Calculated properties

Nb4Co5Ni3 in Pm | PET-OMat-S (machine-learned potential) | volume 13 Å³/atom
vysotskite (palladium sulfide) in P42/m, no. 84, Pd-site Bi (Bi(Pd)) (site 3 of 3), 1 in 16 | r²SCAN | substitution energy 0.9 eV